DFT (r2SCAN) run on ordered Hg0.5Zn0.5Se (I-42d), (110) surface finished: ionization energy = 5.74 eV
DFT (r2SCAN) run on O4PaY (I4_1/amd), (112) surface finished: ionization energy = 6.60 eV
DFT (r2SCAN) run on Ca3(BO3)2 (R-3c), (0001) surface finished: ionization energy = 5.45 eV
r2SCAN+rVV10 run on lead monosulfide (PbS) (Cmcm), (010) surface finished: ionization energy = 4.57 eV; vs lab value: PbS (Fm-3m): ionisation energy = 5 eV (photoemission threshold)
DFT (r2SCAN) run on GaGe2Li5O8 (P2_1), (102) surface finished: ionization energy = 5.73 eV
r2SCAN+rVV10 run on ordered Ba0.5Ca0.5CO3 (P2_1/m), (012) surface finished: ionization energy = 5.87 eV
DFT (r2SCAN) run on KMgAsO4 (P21), (100) surface finished: ionization energy = 6.32 eV
r2SCAN+U run on Ca2F6Mn (P-3m1), (0001) surface finished: ionization energy = 6.55 eV
DFT (r2SCAN) run on Bi2Au4O5 (Pnna), (101) surface finished: ionization energy = 4.68 eV
DFT (r2SCAN) run on Rb3YO3 (C2/m), (11-1) surface finished: ionization energy = 2.91 eV
r2SCAN+rVV10 run on BaP2Sn2 (R-3m), (0001) surface finished: ionization energy = 4.10 eV
DFT (r2SCAN) run on BaO5SiSr2 (I4/mcm), (112) surface finished: ionization energy = 2.63 eV
DFT (r2SCAN) run on rubidium gadolinium bis(molybdate) (RbGdMo2O8) (Pbcn), (010) surface finished: ionization energy = 5.74 eV
DFT (r2SCAN) run on diamond cubic elemental silicon, (100) surface finished: ionization energy = 5.12 eV; vs lab value: ionisation energy = 5.3 eV (diamond, single crystal, (100) face, clean 2x1 reconstructed surface)
r2SCAN+rVV10 run on zinc-blende magnesium selenide, (110) surface finished: ionization energy = 6.47 eV
DFT (r2SCAN) run on La2Ni2O5 (C2/c), (101) surface finished: ionization energy = 3.85 eV